Relaxed structures from a DFT study of interstitial H at the (100) twin boundary in monoclinic HfO2

They can include metastable forms and reference structures, such as a clean host or a free molecule. Learned potentials proposed many of the starting structures, and made any amorphous part.

A periodic cell (HHf96O192, charge +1), relaxed in r2SCAN:
289
Lattice="10.3634 5.2949 0 0 10.5898 0 0 0 30.2967" pbc="T T T"
O 1.315 1.33 0.212
O 1.283 3.978 0.212
O 6.465 3.978 0.212
O 1.315 6.625 0.213
O 6.497 6.625 0.212
O 1.283 9.273 0.213
O 6.465 9.273 0.213
O 6.497 11.92 0.212
Hf 2.807 2.681 1.067
Hf 4.971 5.329 1.066
Hf 10.153 5.329 1.067
Hf 2.807 7.977 1.067
Hf 7.989 7.976 1.067
Hf 4.971 10.624 1.067
Hf 10.153 10.624 1.066
Hf 7.989 13.272 1.067
O 3.469 4.4 2.125
O 4.308 7.048 2.125
O 9.49 7.047 2.127
O 3.468 9.696 2.127
O 8.65 9.695 2.126
O 4.309 12.343 2.126
O 9.49 12.343 2.126
O 8.651 14.99 2.127
O 1.729 2.638 2.818
O 0.864 5.288 2.818
O 6.047 5.287 2.819
O 1.729 7.935 2.82
O 6.911 7.934 2.819
O 0.864 10.582 2.821
O 6.046 10.582 2.82
O 6.912 13.23 2.819
Hf 0.218 1.745 3.856
Hf 2.374 4.393 3.852
Hf 7.556 4.394 3.855
Hf 0.216 7.042 3.854
Hf 5.399 7.041 3.854
Hf 2.374 9.689 3.855
Hf 7.556 9.688 3.854
Hf 5.401 12.336 3.855
O 3.928 3.032 4.735
O 3.843 5.679 4.728
O 9.026 5.679 4.737
O 3.928 8.329 4.732
O 9.109 8.325 4.734
O 3.843 10.977 4.733
O 9.025 10.976 4.73
O 9.11 13.624 4.738
O 1.259 3.172 5.254
O 1.331 5.82 5.253
O 6.512 5.82 5.255
O 1.257 8.469 5.256
O 6.439 8.468 5.255
O 1.331 11.114 5.261
O 6.514 11.116 5.257
O 6.441 13.762 5.254
Hf 2.806 1.812 6.112
Hf 4.962 4.454 6.105
Hf 2.802 7.108 6.101
Hf 7.983 7.106 6.11
Hf 4.965 9.757 6.106
Hf 10.148 9.753 6.104
Hf 7.988 12.403 6.112
Hf 10.145 15.048 6.112
O 3.451 3.566 7.166
O 4.31 6.21 7.151
O 9.489 6.21 7.168
O 3.454 8.864 7.16
O 8.631 8.868 7.155
O 4.316 11.511 7.163
O 9.502 11.509 7.157
O 8.64 14.157 7.171
O 1.73 1.794 7.875
O 0.855 4.439 7.866
O 6.039 4.443 7.861
O 1.737 7.095 7.866
O 6.908 7.098 7.871
O 0.85 9.738 7.882
O 6.035 9.745 7.867
O 6.919 12.389 7.874
Hf 0.212 0.909 8.89
Hf 2.37 3.55 8.901
Hf 0.22 6.197 8.885
Hf 5.377 6.199 8.875
Hf 2.384 8.851 8.89
Hf 7.559 8.866 8.884
Hf 5.398 11.501 8.896
Hf 7.555 14.149 8.901
O 3.924 2.192 9.784
O 3.839 4.838 9.777
O 9.016 4.843 9.841
O 3.932 7.493 9.775
O 9.103 7.498 9.762
O 3.839 10.142 9.782
O 9.021 10.15 9.771
O 9.122 12.786 9.778
O 1.24 2.325 10.313
O 1.334 4.984 10.291
O 6.492 4.991 10.283
O 1.267 7.624 10.296
O 6.442 7.631 10.299
O 1.321 10.279 10.32
O 6.515 10.284 10.299
O 6.442 12.934 10.297
Hf 7.9 6.318 11.1
Hf 10.191 14.157 11.144
Hf 4.965 3.618 11.167
Hf 2.818 6.261 11.162
Hf 4.961 8.924 11.171
Hf 10.146 8.949 11.155
Hf 2.822 11.564 11.165
Hf 7.981 11.576 11.158
H 0.046 0.776 11.909
O 3.456 2.717 12.218
O 4.334 5.378 12.21
O 9.646 5.523 12.181
O 3.458 8.017 12.21
O 8.636 8.032 12.192
O 4.311 10.66 12.225
O 9.503 10.698 12.207
O 8.639 13.384 12.208
O 1.666 0.972 12.896
O 0.878 3.617 12.895
O 6.05 3.598 12.905
O 6.966 6.21 12.897
O 1.722 6.257 12.895
O 0.869 8.918 12.927
O 6.065 8.887 12.901
O 6.908 11.558 12.899
Hf 2.383 2.679 13.963
Hf 0.219 5.324 13.959
Hf 5.406 5.316 13.959
Hf 2.392 7.958 13.958
Hf 7.587 7.97 13.953
Hf 5.407 10.614 13.967
Hf 7.566 13.268 13.962
Hf 0.274 10.591 14.121
O 3.885 4.028 14.815
O 3.914 6.671 14.815
O 9.119 6.676 14.822
O 3.884 9.319 14.824
O 9.062 9.322 14.815
O 3.912 11.968 14.819
O 9.086 11.973 14.821
O 9.072 14.63 14.815
O 6.511 6.668 15.34
O 1.346 1.358 15.385
O 1.291 4.012 15.354
O 6.48 4.021 15.355
O 1.319 6.661 15.353
O 1.307 9.302 15.4
O 6.477 9.315 15.353
O 6.5 11.962 15.357
Hf 4.985 2.675 16.23
Hf 2.816 5.316 16.23
Hf 7.989 5.324 16.239
Hf 4.987 7.96 16.225
Hf 10.161 7.978 16.244
Hf 7.989 10.613 16.228
Hf 10.156 13.239 16.249
Hf 2.854 10.611 16.261
O 3.474 3.595 17.271
O 4.326 6.242 17.27
O 9.513 6.239 17.27
O 3.493 8.892 17.288
O 8.656 8.892 17.273
O 4.338 11.546 17.282
O 9.503 11.532 17.279
O 8.651 14.185 17.269
O 0.881 2.712 17.97
O 1.734 5.356 17.965
O 6.918 5.361 17.967
O 0.885 7.999 17.97
O 6.071 8 17.96
O 1.744 10.653 17.975
O 6.916 10.653 17.967
O 6.066 13.305 17.967
Hf 0.231 0.958 19.025
Hf 2.39 3.608 19.023
Hf 0.232 6.25 19.03
Hf 5.408 6.257 19.023
Hf 2.389 8.9 19.029
Hf 7.567 8.902 19.024
Hf 5.418 11.553 19.032
Hf 7.57 14.197 19.025
O 3.864 2.323 19.881
O 3.935 4.971 19.88
O 9.118 4.969 19.879
O 3.862 7.617 19.881
O 9.042 7.615 19.878
O 3.939 10.266 19.883
O 9.119 10.262 19.882
O 9.044 12.911 19.879
O 1.35 2.182 20.402
O 1.267 4.829 20.402
O 6.447 4.832 20.4
O 1.349 7.477 20.405
O 6.529 7.48 20.401
O 1.267 10.124 20.404
O 6.45 10.126 20.404
O 6.534 12.775 20.405
Hf 4.975 3.546 21.279
Hf 2.821 6.191 21.281
Hf 8.001 6.192 21.277
Hf 4.976 8.84 21.28
Hf 10.157 8.837 21.278
Hf 2.821 11.487 21.28
Hf 8.005 11.485 21.281
Hf 10.156 14.134 21.279
O 3.461 4.436 22.312
O 8.641 4.435 22.309
O 4.334 7.084 22.312
O 9.515 7.082 22.31
O 3.46 9.73 22.312
O 8.643 9.73 22.312
O 4.335 12.379 22.311
O 9.517 12.378 22.311
O 1.739 0.912 23.018
O 0.873 3.558 23.017
O 6.054 3.559 23.018
O 1.739 6.206 23.019
O 6.92 6.207 23.017
O 0.872 8.854 23.019
O 6.055 8.854 23.018
O 6.921 11.502 23.018
Hf 0.227 1.804 24.062
Hf 2.382 4.451 24.063
Hf 7.564 4.452 24.062
Hf 0.228 7.099 24.064
Hf 5.409 7.099 24.064
Hf 2.382 9.747 24.063
Hf 7.565 9.747 24.063
Hf 5.409 12.394 24.063
O 3.856 3.165 24.925
O 3.934 5.813 24.926
O 9.115 5.813 24.925
O 3.856 8.46 24.925
O 9.038 8.46 24.925
O 3.934 11.108 24.926
O 9.115 11.108 24.926
O 9.038 13.755 24.925
O 1.343 3.027 25.448
O 1.264 5.674 25.448
O 6.446 5.674 25.447
O 1.344 8.322 25.448
O 6.526 8.322 25.448
O 1.263 10.969 25.447
O 6.445 10.969 25.447
O 6.525 13.617 25.448
Hf 2.816 1.741 26.316
Hf 4.971 4.389 26.315
Hf 2.816 7.036 26.317
Hf 7.997 7.036 26.316
Hf 4.971 9.684 26.316
Hf 10.153 9.684 26.316
Hf 7.997 12.331 26.316
Hf 10.153 14.979 26.316
O 4.322 2.637 27.361
O 3.463 5.284 27.362
O 8.645 5.284 27.362
O 4.322 7.932 27.362
O 9.504 7.932 27.362
O 3.463 10.579 27.362
O 8.645 10.579 27.362
O 9.504 13.227 27.361
O 1.723 1.752 28.053
O 0.879 4.399 28.053
O 6.061 4.399 28.053
O 1.723 7.047 28.053
O 6.905 7.047 28.053
O 0.879 9.694 28.054
O 6.061 9.694 28.054
O 6.905 12.342 28.053
Hf 0.219 2.681 29.105
Hf 2.382 5.329 29.104
Hf 7.564 5.329 29.104
Hf 0.219 7.976 29.104
Hf 5.401 7.976 29.105
Hf 2.382 10.623 29.104
Hf 7.564 10.623 29.104
Hf 5.401 13.271 29.104
O 3.875 3.977 29.968
O 3.906 6.625 29.968
O 9.088 6.625 29.969
O 3.874 9.272 29.969
O 9.056 9.272 29.968
O 3.906 11.92 29.968
O 9.088 11.92 29.968
O 9.056 14.567 29.969

A periodic cell (HHf96O192, charge +1), relaxed in r2SCAN:
289
Lattice="10.3634 5.2949 0 0 10.5898 0 0 0 30.2967" pbc="T T T"
O 1.299 1.318 0.331
O 1.266 3.966 0.331
O 6.448 3.966 0.331
O 1.298 6.613 0.331
O 6.48 6.613 0.33
O 1.266 9.261 0.331
O 6.448 9.261 0.331
O 6.48 11.908 0.331
Hf 2.791 2.67 1.188
Hf 4.954 5.317 1.187
Hf 10.136 5.317 1.186
Hf 2.79 7.965 1.187
Hf 7.973 7.965 1.187
Hf 4.954 10.612 1.187
Hf 10.136 10.612 1.188
Hf 7.973 13.259 1.187
O 3.451 4.39 2.245
O 4.293 7.037 2.244
O 9.475 7.037 2.244
O 3.45 9.684 2.244
O 8.633 9.684 2.245
O 4.293 12.332 2.244
O 9.474 12.331 2.246
O 8.633 14.979 2.244
O 1.714 2.627 2.939
O 0.848 5.275 2.939
O 6.031 5.276 2.937
O 1.711 7.922 2.937
O 6.895 7.922 2.937
O 0.848 10.57 2.937
O 6.029 10.57 2.938
O 6.894 13.218 2.937
Hf 0.202 1.734 3.975
Hf 2.359 4.382 3.976
Hf 7.54 4.381 3.974
Hf 0.201 7.027 3.978
Hf 5.384 7.029 3.974
Hf 2.355 9.675 3.973
Hf 7.539 9.677 3.975
Hf 5.384 12.326 3.975
O 9.011 5.667 4.85
O 3.91 8.317 4.848
O 9.094 8.314 4.85
O 3.825 10.966 4.848
O 3.913 3.022 4.852
O 3.83 5.67 4.851
O 9.009 10.962 4.854
O 9.093 13.61 4.853
O 1.241 3.161 5.376
O 1.318 5.806 5.376
O 6.498 5.807 5.373
O 1.241 8.454 5.373
O 6.421 8.457 5.371
O 1.315 11.101 5.374
O 6.496 11.104 5.373
O 6.425 13.751 5.374
Hf 2.79 1.798 6.226
Hf 4.95 4.448 6.231
Hf 2.796 7.095 6.227
Hf 7.972 7.093 6.224
Hf 4.941 9.746 6.221
Hf 10.129 9.741 6.231
Hf 7.969 12.391 6.232
Hf 10.128 15.034 6.228
O 3.435 3.556 7.28
O 4.299 6.199 7.283
O 9.48 6.201 7.279
O 3.436 8.852 7.278
O 8.609 8.854 7.272
O 4.299 11.503 7.28
O 9.492 11.507 7.274
O 8.617 14.146 7.282
O 1.72 1.779 7.987
O 0.831 4.428 8
O 6.02 4.429 7.991
O 1.723 7.08 7.986
O 6.883 7.082 7.976
O 0.84 9.722 7.99
O 6.003 9.732 7.981
O 6.899 12.371 7.992
Hf 0.203 0.882 9.007
Hf 2.363 3.535 9.009
Hf 0.207 6.21 9.003
Hf 5.38 6.185 9.021
Hf 2.365 8.837 9.02
Hf 7.501 8.836 8.99
Hf 5.375 11.489 9.021
Hf 7.539 14.13 9.02
O 3.904 2.182 9.915
O 3.819 4.83 9.9
O 9.01 4.835 9.902
O 3.914 7.477 9.897
O 9.076 7.489 9.87
O 3.827 10.125 9.902
O 8.982 10.14 9.852
O 9.098 12.776 9.899
O 1.219 2.319 10.408
O 1.3 4.956 10.428
O 6.498 4.964 10.422
O 1.25 7.61 10.419
O 6.426 7.613 10.418
O 1.319 10.262 10.422
O 6.491 10.263 10.415
O 6.42 12.911 10.42
Hf 10.082 8.924 11.121
Hf 4.948 3.61 11.283
Hf 2.795 6.247 11.28
Hf 7.982 6.245 11.281
Hf 4.949 8.899 11.276
Hf 2.78 11.545 11.29
Hf 7.966 11.557 11.281
Hf 10.137 14.191 11.283
O 3.387 2.751 12.336
O 9.496 5.348 12.339
O 4.319 5.364 12.328
O 3.44 7.991 12.335
O 8.677 7.995 12.336
O 9.498 10.638 12.306
O 4.3 10.659 12.338
O 8.624 13.297 12.334
O 1.719 0.932 13.046
O 6.032 3.58 13.025
O 1.719 6.157 13.034
O 6.899 6.239 13.019
O 0.861 8.849 13.03
O 6.054 8.885 13.011
O 6.893 11.531 13.025
O 0.709 3.433 13.053
H 10.318 8.179 13.343
Hf 2.459 2.616 14.14
Hf 5.39 5.307 14.074
Hf 0.159 5.372 14.1
Hf 2.382 7.942 14.084
Hf 7.541 7.95 14.078
Hf 0.215 10.572 14.088
Hf 5.397 10.589 14.073
Hf 7.545 13.256 14.077
O 3.89 4.002 14.948
O 3.894 6.648 14.94
O 9.105 6.674 14.918
O 3.866 9.297 14.94
O 9.058 9.309 14.925
O 3.906 11.949 14.945
O 9.078 11.96 14.933
O 9.048 14.601 14.947
O 1.286 4.01 15.412
O 1.321 1.356 15.497
O 6.466 4.01 15.477
O 1.294 6.661 15.477
O 6.494 6.657 15.472
O 1.282 9.295 15.483
O 6.462 9.296 15.471
O 6.489 11.949 15.479
Hf 2.797 5.299 16.346
Hf 4.989 2.661 16.372
Hf 7.982 5.308 16.351
Hf 4.963 7.946 16.353
Hf 10.153 7.952 16.361
Hf 2.802 10.586 16.368
Hf 7.971 10.597 16.358
Hf 10.146 13.258 16.363
O 3.451 3.578 17.386
O 4.304 6.226 17.392
O 9.491 6.237 17.389
O 3.459 8.873 17.402
O 8.639 8.879 17.388
O 4.314 11.525 17.395
O 9.484 11.53 17.388
O 8.64 14.182 17.402
O 0.867 2.699 18.084
O 1.709 5.341 18.072
O 6.9 5.348 18.083
O 0.864 7.995 18.09
O 6.047 7.992 18.083
O 1.717 10.637 18.091
O 6.898 10.641 18.086
O 6.05 13.292 18.096
Hf 0.211 0.948 19.146
Hf 2.373 3.596 19.143
Hf 0.21 6.241 19.141
Hf 5.393 6.242 19.141
Hf 7.551 8.888 19.144
Hf 2.37 8.887 19.152
Hf 5.392 11.535 19.151
Hf 7.557 14.191 19.151
O 3.845 2.309 19.998
O 3.917 4.956 19.996
O 9.1 4.96 20
O 3.844 7.603 20.001
O 9.026 7.606 19.996
O 3.917 10.251 20.002
O 9.099 10.253 19.997
O 9.027 12.9 19.999
O 1.332 2.171 20.518
O 1.249 4.819 20.515
O 6.429 4.82 20.521
O 1.331 7.464 20.521
O 6.513 7.467 20.519
O 1.247 10.113 20.524
O 6.43 10.112 20.52
O 6.514 12.761 20.525
Hf 4.958 3.532 21.399
Hf 2.803 6.178 21.399
Hf 7.984 6.181 21.401
Hf 4.958 8.825 21.401
Hf 10.14 8.828 21.397
Hf 2.802 11.474 21.401
Hf 7.985 11.474 21.4
Hf 10.139 14.121 21.401
O 3.442 4.423 22.428
O 8.623 4.423 22.429
O 4.317 7.07 22.43
O 9.499 7.072 22.428
O 3.442 9.718 22.431
O 8.625 9.718 22.429
O 4.316 12.366 22.429
O 9.498 12.366 22.431
O 1.721 0.899 23.137
O 0.856 3.546 23.134
O 6.037 3.546 23.136
O 1.72 6.193 23.135
O 6.903 6.195 23.137
O 0.856 8.84 23.137
O 6.038 8.84 23.136
O 6.902 11.488 23.136
Hf 0.209 1.792 24.183
Hf 2.365 4.439 24.183
Hf 7.547 4.439 24.183
Hf 0.21 7.086 24.184
Hf 5.391 7.086 24.184
Hf 2.365 9.734 24.184
Hf 7.547 9.734 24.183
Hf 5.391 12.381 24.183
O 3.839 3.153 25.043
O 3.915 5.801 25.044
O 9.097 5.801 25.043
O 3.84 8.448 25.044
O 9.021 8.448 25.043
O 3.916 11.096 25.044
O 9.097 11.096 25.044
O 9.021 13.743 25.043
O 1.326 3.015 25.565
O 1.246 5.662 25.565
O 6.428 5.662 25.566
O 1.327 8.309 25.567
O 6.509 8.31 25.566
O 1.246 10.957 25.566
O 6.428 10.957 25.565
O 6.508 13.604 25.566
Hf 2.798 1.729 26.436
Hf 4.954 4.376 26.436
Hf 2.799 7.023 26.437
Hf 7.98 7.024 26.436
Hf 4.954 9.671 26.436
Hf 10.136 9.671 26.436
Hf 7.98 12.319 26.437
Hf 10.136 14.966 26.436
O 4.306 2.625 27.48
O 3.446 5.272 27.48
O 8.627 5.272 27.48
O 4.306 7.92 27.48
O 9.487 7.92 27.48
O 3.446 10.567 27.48
O 8.627 10.567 27.48
O 9.487 13.215 27.48
O 1.705 1.739 28.171
O 0.863 4.386 28.172
O 6.044 4.386 28.172
O 1.706 7.034 28.172
O 6.887 7.034 28.171
O 0.863 9.681 28.172
O 6.045 9.681 28.172
O 6.887 12.329 28.172
Hf 0.202 2.669 29.225
Hf 2.365 5.316 29.224
Hf 7.546 5.316 29.224
Hf 0.202 7.964 29.224
Hf 5.384 7.964 29.225
Hf 2.365 10.611 29.224
Hf 7.547 10.611 29.224
Hf 5.383 13.258 29.225
O 3.858 3.965 30.087
O 3.889 6.613 30.086
O 9.071 6.613 30.086
O 3.858 9.26 30.087
O 9.04 9.26 30.087
O 3.889 11.908 30.087
O 9.071 11.908 30.087
O 9.039 14.555 30.086

A periodic cell (HHf96O192, charge +1), relaxed in r2SCAN:
289
Lattice="10.3634 5.2949 0 0 10.5898 0 0 0 30.2967" pbc="T T T"
O 1.317 1.363 0.264
O 1.285 4.01 0.263
O 6.466 4.009 0.263
O 1.317 6.658 0.263
O 6.499 6.657 0.263
O 1.285 9.305 0.263
O 6.467 9.304 0.263
O 6.499 11.952 0.263
Hf 2.81 2.714 1.12
Hf 4.974 5.361 1.119
Hf 10.156 5.362 1.12
Hf 2.811 8.009 1.118
Hf 7.992 8.009 1.118
Hf 4.974 10.656 1.119
Hf 10.156 10.656 1.119
Hf 7.992 13.304 1.119
O 3.473 4.433 2.178
O 8.654 4.435 2.176
O 4.313 7.081 2.176
O 9.496 7.082 2.177
O 3.472 9.729 2.175
O 8.654 9.729 2.175
O 4.314 12.377 2.176
O 9.496 12.377 2.176
O 1.735 2.673 2.871
O 0.872 5.32 2.869
O 6.053 5.321 2.869
O 1.735 7.969 2.869
O 6.916 7.968 2.869
O 0.869 10.616 2.872
O 6.051 10.615 2.869
O 6.917 13.264 2.87
Hf 0.224 1.781 3.908
Hf 2.381 4.427 3.909
Hf 7.563 4.43 3.907
Hf 0.228 7.075 3.905
Hf 5.407 7.074 3.905
Hf 2.381 9.723 3.906
Hf 7.563 9.723 3.905
Hf 5.407 12.371 3.907
O 3.936 3.066 4.787
O 3.854 5.714 4.784
O 9.034 5.716 4.785
O 3.936 8.361 4.78
O 9.117 8.363 4.783
O 3.852 11.009 4.781
O 9.036 11.011 4.78
O 9.121 13.66 4.78
O 1.265 3.207 5.308
O 1.342 5.854 5.304
O 6.522 5.855 5.306
O 1.268 8.502 5.306
O 6.448 8.502 5.303
O 1.342 11.152 5.308
O 6.525 11.152 5.302
O 6.45 13.799 5.305
Hf 2.817 1.847 6.163
Hf 4.975 4.494 6.164
Hf 2.819 7.14 6.159
Hf 7.997 7.142 6.162
Hf 4.973 9.787 6.153
Hf 10.152 9.79 6.159
Hf 8.004 12.441 6.151
Hf 10.158 15.085 6.16
O 3.457 3.607 7.213
O 4.325 6.247 7.215
O 9.51 6.251 7.215
O 3.469 8.894 7.211
O 8.648 8.894 7.213
O 4.333 11.546 7.205
O 9.511 11.549 7.206
O 8.65 14.198 7.213
O 1.748 1.833 7.931
O 0.862 4.484 7.919
O 6.049 4.477 7.922
O 1.741 7.13 7.918
O 6.921 7.127 7.919
O 0.867 9.776 7.92
O 6.064 9.78 7.904
O 6.942 12.43 7.913
Hf 0.225 0.941 8.945
Hf 2.373 3.602 8.941
Hf 0.22 6.249 8.945
Hf 5.407 6.232 8.949
Hf 2.382 8.877 8.941
Hf 7.563 8.88 8.947
Hf 5.443 11.53 8.919
Hf 7.574 14.187 8.951
O 3.957 2.228 9.798
O 3.848 4.871 9.834
O 9.048 4.88 9.85
O 3.936 7.521 9.833
O 9.121 7.533 9.829
O 3.881 10.168 9.804
O 9.025 10.187 9.82
O 9.119 12.827 9.835
O 1.33 5.023 10.343
O 1.369 10.317 10.345
O 6.518 10.309 10.348
O 6.454 12.962 10.343
O 1.267 2.363 10.37
O 6.527 5.018 10.35
O 1.266 7.67 10.351
O 6.451 7.66 10.352
Hf 2.905 11.588 11.099
Hf 4.979 3.659 11.215
Hf 2.811 6.297 11.215
Hf 7.999 6.306 11.215
Hf 4.973 8.931 11.212
Hf 10.14 8.984 11.192
Hf 7.987 11.605 11.208
Hf 10.164 14.242 11.225
H 0.831 1.375 12.278
O 3.482 2.711 12.261
O 4.304 5.384 12.274
O 9.528 5.421 12.286
O 3.476 8.026 12.276
O 8.666 8.043 12.27
O 4.253 10.665 12.282
O 9.483 10.694 12.271
O 8.66 13.344 12.281
O 1.571 1.054 12.821
O 0.893 3.635 12.939
O 6.07 3.65 12.95
O 1.703 6.287 12.949
O 6.897 6.292 12.947
O 6.068 8.943 12.944
O 6.867 11.592 12.936
O 0.898 8.958 12.971
Hf 2.412 2.762 14.028
Hf 0.206 5.346 14.011
Hf 5.402 5.357 14.009
Hf 2.382 7.98 14.015
Hf 7.562 7.997 14.006
Hf 5.387 10.637 14.011
Hf 7.542 13.275 14.008
Hf 0.136 10.565 14.113
O 3.868 4.057 14.864
O 3.899 6.696 14.879
O 9.061 6.684 14.883
O 3.863 9.347 14.874
O 9.06 9.335 14.87
O 3.874 11.995 14.852
O 9.07 11.982 14.879
O 9.036 14.626 14.889
O 1.311 1.376 15.326
O 1.288 4.041 15.405
O 6.454 4.045 15.411
O 1.304 6.684 15.411
O 6.486 6.696 15.409
O 1.265 9.323 15.441
O 6.459 9.341 15.403
O 6.476 11.981 15.403
Hf 4.97 2.693 16.287
Hf 7.955 5.345 16.308
Hf 2.801 5.353 16.293
Hf 4.968 7.991 16.285
Hf 10.147 7.983 16.278
Hf 2.805 10.633 16.287
Hf 7.981 10.628 16.28
Hf 10.14 13.258 16.311
O 3.461 3.624 17.32
O 4.308 6.274 17.334
O 9.501 6.256 17.316
O 3.461 8.919 17.329
O 8.645 8.906 17.321
O 9.488 11.55 17.338
O 4.311 11.563 17.317
O 8.631 14.206 17.332
O 0.878 2.725 17.999
O 1.718 5.382 18.02
O 6.898 5.388 18.031
O 0.867 8.022 18.028
O 6.05 8.031 18.018
O 1.72 10.677 18.013
O 6.902 10.675 18.014
O 6.046 13.327 18.017
Hf 0.215 0.982 19.073
Hf 2.374 3.63 19.072
Hf 0.216 6.274 19.088
Hf 5.389 6.286 19.085
Hf 2.374 8.928 19.077
Hf 7.555 8.926 19.074
Hf 5.397 11.573 19.074
Hf 7.554 14.218 19.086
O 3.848 2.347 19.928
O 3.919 4.994 19.932
O 9.103 4.992 19.93
O 3.848 7.644 19.934
O 9.031 7.639 19.926
O 3.922 10.291 19.929
O 9.104 10.285 19.934
O 9.029 12.934 19.935
O 1.335 2.208 20.445
O 1.253 4.853 20.454
O 6.432 4.856 20.458
O 1.337 7.502 20.459
O 6.519 7.506 20.455
O 1.253 10.151 20.45
O 6.435 10.151 20.451
O 6.516 12.796 20.451
Hf 4.961 3.569 21.332
Hf 2.808 6.217 21.335
Hf 7.99 6.216 21.33
Hf 4.964 8.867 21.333
Hf 10.144 8.861 21.331
Hf 2.808 11.513 21.329
Hf 7.99 11.51 21.333
Hf 10.146 14.158 21.333
O 3.45 4.461 22.364
O 8.631 4.461 22.361
O 4.324 7.109 22.362
O 9.505 7.108 22.36
O 3.449 9.758 22.36
O 8.631 9.755 22.363
O 4.322 12.404 22.361
O 9.505 12.403 22.363
O 1.728 0.937 23.066
O 0.864 3.584 23.067
O 6.045 3.584 23.068
O 1.728 6.232 23.07
O 6.911 6.233 23.068
O 0.863 8.88 23.069
O 6.044 8.881 23.069
O 6.909 11.526 23.068
Hf 0.219 1.831 24.115
Hf 2.374 4.478 24.117
Hf 7.556 4.478 24.115
Hf 0.218 7.126 24.116
Hf 5.401 7.126 24.115
Hf 2.374 9.774 24.115
Hf 7.556 9.773 24.117
Hf 5.4 12.421 24.115
O 3.85 3.193 24.977
O 3.926 5.84 24.976
O 9.108 5.84 24.975
O 3.85 8.488 24.976
O 9.032 8.488 24.976
O 3.926 11.135 24.975
O 9.107 11.135 24.976
O 9.031 13.783 24.976
O 1.337 3.054 25.497
O 1.257 5.702 25.499
O 6.439 5.702 25.498
O 1.338 8.35 25.498
O 6.52 8.349 25.498
O 1.258 10.998 25.497
O 6.439 10.998 25.499
O 6.519 13.644 25.497
Hf 2.812 1.77 26.368
Hf 4.967 4.417 26.369
Hf 2.811 7.065 26.368
Hf 7.993 7.064 26.368
Hf 4.967 9.712 26.369
Hf 10.148 9.711 26.369
Hf 7.993 12.36 26.369
Hf 10.149 15.007 26.369
O 4.319 2.666 27.413
O 3.46 5.314 27.412
O 8.642 5.314 27.413
O 4.32 7.961 27.412
O 9.501 7.961 27.413
O 3.46 10.609 27.412
O 8.642 10.609 27.413
O 9.501 13.256 27.413
O 1.72 1.781 28.104
O 0.878 4.428 28.104
O 6.06 4.428 28.104
O 1.72 7.076 28.104
O 6.902 7.075 28.103
O 0.878 9.723 28.103
O 6.06 9.723 28.103
O 6.902 12.371 28.104
Hf 0.218 2.712 29.157
Hf 2.381 5.359 29.157
Hf 7.563 5.359 29.157
Hf 0.218 8.007 29.156
Hf 5.4 8.007 29.156
Hf 2.381 10.654 29.157
Hf 7.563 10.654 29.157
Hf 5.4 13.302 29.157
O 3.876 4.009 30.019
O 3.907 6.655 30.018
O 9.089 6.655 30.019
O 3.876 9.303 30.018
O 9.058 9.303 30.018
O 3.907 11.951 30.019
O 9.089 11.95 30.019
O 9.058 14.598 30.019
